Computed values

Mg4HfSnSi2N8 (P1, #1), with the lattice vectors of Mg4SnGeSi2N8 / HSE06@PBE / calculated minimum direct energy gap: 4.495 eV
KH2PO3S (Cm, #8), +1% biaxial strain parallel to (010) / PBE0@PBE / calculated minimum direct energy gap: 6.771 eV